DFT results

With r2SCAN, we obtain for an O atom (neighbours Ga at 1.82 Å (which has 3 O), Ga at 1.89 Å (4 O), Zn at 2.18 Å (4 O); 2.22 Å from the defect) at an O vacancy holding one H (charge 0; as H on metal; the missing O was bonded to 1 In, 1 Ga and 1 Zn; nearest metals Zn at 1.7 Å, In at 2.0 Å, Ga at 2.4 Å, Ga at 3.4 Å and Ga at 3.6 Å) in amorphous InGaZnO4 quenched at 3 K/ps (remark: not checked against measurements; a learned potential made the glass; this form is never the stable one in HSE06) a ¹⁷O isotropic hyperfine coupling constant of -33.9 MHz, a smallest-magnitude principal value of the ¹⁷O hyperfine tensor of -18.0 MHz, an intermediate-magnitude principal value of the ¹⁷O hyperfine tensor of -18.5 MHz and a ¹⁷O HFC tensor principal value of greatest magnitude of -65.3 MHz.